compound & symmetry & method & result \\
\hline
Zr$_{3}$Cr$_{2}$Ga$_{6}$ & Pmmn & r²SCAN & elastic constant C$_{44}$ 59.0 GPa; elastic constant C$_{55}$ 78.8 GPa; elastic constant C$_{66}$ 78.4 GPa \\
C$_{7}$H$_{6}$BrN$_{3}$O & P$\bar{1}$ & r2SCAN+rVV10 & elastic constant C$_{24}$ 3.5 GPa; elastic constant C$_{25}$ -1.7 GPa; elastic constant C$_{26}$ 12.7 GPa; elastic constant C$_{34}$ 1.0 GPa; elastic constant C$_{35}$ -7.2 GPa; elastic constant C$_{36}$ 0.4 GPa \\
K$_{3}$YF$_{6}$ & P2$_{1}$/c & r²SCAN & elastic constant C$_{46}$ -1.6 GPa \\
YInS2 & R3m & r2SCAN+rVV10 & elastic constant C$_{11}$ 80.0 GPa; elastic constant C$_{12}$ 27.0 GPa; elastic constant C$_{13}$ 24.7 GPa; elastic constant C$_{33}$ 83.1 GPa; elastic constant C$_{44}$ 14.9 GPa; elastic constant C$_{14}$ -2.0 GPa \\
La3CoSn & P-1 & r²SCAN & elastic constant C$_{24}$ 9.3 GPa; elastic constant C$_{25}$ -2.9 GPa; elastic constant C$_{26}$ -2.3 GPa; elastic constant C$_{34}$ 2.6 GPa; elastic constant C$_{35}$ -4.2 GPa; elastic constant C$_{36}$ -2.1 GPa \\
Ca$_{4}$Cu$_{3}$Zn & Pmm2 & r²SCAN & elastic constant C$_{44}$ 23.3 GPa; elastic constant C$_{55}$ 22.8 GPa; elastic constant C$_{66}$ 22.4 GPa \\
Ta6MoIr & I4/mmm & r²SCAN & elastic constant C$_{11}$ 380 GPa; elastic constant C$_{12}$ 180 GPa; elastic constant C$_{13}$ 167 GPa; elastic constant C$_{33}$ 344 GPa; elastic constant C$_{44}$ 116 GPa; elastic constant C$_{66}$ 103 GPa \\
Ba2Y3S6 & C2/m & r2SCAN+rVV10 & elastic constant C$_{44}$ 40.3 GPa; elastic constant C$_{55}$ 40.7 GPa; elastic constant C$_{66}$ 35.0 GPa; elastic constant C$_{15}$ -15.5 GPa; elastic constant C$_{25}$ 15.4 GPa; elastic constant C$_{35}$ 0.0 GPa \\